| formula | system | theory | remark | log10 of the reactive sticking probability at 400 °C |
|---|---|---|---|---|
| clean TiN(100) surface | reaction [C3H4F3S]* + MoCl5 → Cl* + [C3H4F3S]MoCl4 at a full inhibitor layer of CF3C2H4SH (bound by CF3C2H4SH → C3H4SF3* + ½ H2; 5.6 per nm²), less one molecule per cell,, at a gas pressure of 10 Pa, in a 1.78 nm² simulation cell | transition-state theory on optB88-vdW//r2SCAN+rVV10 | not checked against measurements; from a constrained structure, not a true saddle; the top may be a constrained point on the way into the layer; with estimated vibrations | -12.6 |